{"formula": "tetragonal strontium titanium trioxide", "sg": "I4/mcm", "case": "Ti antisite on the Sr site", "xc": "r²SCAN with HSE06 band edges", "remark": "further charges may be stable; By its imaginary polar vibration the perfect crystal would distort at 0 K, and these numbers are for the undistorted form", "(2+/+) thermodynamic transition level below the conduction band edge [eV]": 0.57}
{"formula": "rhombohedral barium metatitanate", "case": "interstitial Cu", "xc": "r²SCAN with HSE06 band edges", "remark": "further charges may be stable", "(2+/+) thermodynamic transition level below the conduction band edge [eV]": 1.33}
{"formula": "amorphous Y2O3", "case": "Ta on Y's site, mean over sites", "xc": "HSE06 hybrid DFT", "remark": "this method failed its lab check; a learned potential made the glass", "(0/-) thermodynamic transition level below the conduction band edge [eV]": 0.50}
{"formula": "β-Ge3N4", "sg": "P63/m", "case": "interstitial N", "xc": "r²SCAN with HSE06 band edges", "remark": "further charges may be stable", "(0/-) thermodynamic transition level below the conduction band edge [eV]": 1.45}
{"formula": "K2NiF4-type dicalcium germanate", "case": "interstitial Ca", "xc": "r²SCAN with HSE06 band edges", "remark": "further charges may be stable", "(2+/0) thermodynamic transition level below the conduction band edge [eV]": 0.10}
{"formula": "LiNbO3-type zinc metatitanate", "case": "O vacancy", "xc": "DD-RSH-CAM", "remark": "further charges may be stable", "(0/-) thermodynamic transition level below the conduction band edge [eV]": 1.06}
{"formula": "melt-quenched amorphous Al0.5N0.5", "case": "Ta substituting for Al, avg. over sites", "xc": "HSE06 hybrid DFT", "remark": "this method failed its lab check in oxides; a learned potential made the glass", "(0/-) thermodynamic transition level below the conduction band edge [eV]": 0.33}
{"formula": "orthorhombic TiGeO4", "sg": "Cmmm", "case": "interstitial H", "xc": "DD-RSH-CAM", "remark": "further charges may be stable", "donor ionization energy (+/0) [eV]": 0.27}